First-principles data

B on Ga's site next to interstitial Be in wurtzite GaN in P63mc (charge +2, atom: Be with 4 N at 1.64 to 1.86 Å, 1 B at 1.89 Å and 3 Ga at 2.30 to 2.46 Å, part of the defect) was studied in r2SCAN meta-GGA, where its ground-state q_Bader(Be) equals 1.69 e.